Calculated properties

Calculations on a surface Zr atom (bonded to 5 F and 3 O; 1.8 Å below the surface's top heavy atom; one of 3 alike) of monoclinic ZrO2(-111) fluorinated to 18.0 F atoms/nm² with HSE06 ΔSCF on r²SCAN+rVV10 geometries (remark: its lab check passed, but had no case like this; the surface is metastable, as it has a lower form; less sure for a transition metal in a compound) yield a Zr 3d5/2 core-level shift with respect to the substrate line of 0.90 eV.